DFT results

rev-vdW-DF2 gives Sc4Se3Te3 [R-3m] (+1.5% biaxial strain in the (0001) plane, other dimensions held) a CBM effective mass of 0.60 m0.
PBEsol gives tetragonal CdCo2GaIr2Ti2 [#115] (with the lattice vectors of Ti2Ir2Co2ZnGa) an elastic stiffness coefficient c13 of 261.7 GPa, an elastic stiffness coefficient c33 of 293.0 GPa, an elastic stiffness coefficient c44 of 127.2 GPa, a largest local magnetic moment (spin contribution) of 0.557 μ_B, an isotropic Poisson ratio (VRH) of 0.414 and a polycrystalline longitudinal sound velocity of 5.193 km s⁻¹.
PET-MAD-S 1.6 (machine-learned potential) gives cubic ordered RbZn0.5Hg0.5F3 [#225] a heat of formation of -2.53 eV per atom.
SevenNet-l3i5 (machine-learned potential) gives rhombohedral CoNi4 [#166] a bulk modulus B0 of 225 GPa.
PBEsol gives orthorhombic ordered Al0.5Ga0.5B2 [#42] a heat of formation of 0.14 eV per atom.
TPSS gives K2HgSiSe4 [I-42m] a directionally averaged hole effective mass (harmonic mean) of 1.172 m0.
MACE-MPA-0 (machine-learned potential) predicts that CoGa2Al6 [P-62m] has a minimum optical phonon frequency ω_min at the Γ point (imaginary modes negative) of 97.20 cm⁻¹.
PET-OMat-S (machine-learned potential) predicts that trigonal Al3NiRh [#156] has a minimum optical phonon frequency ω_min at the Γ point (imaginary modes negative) of 175.5 cm⁻¹.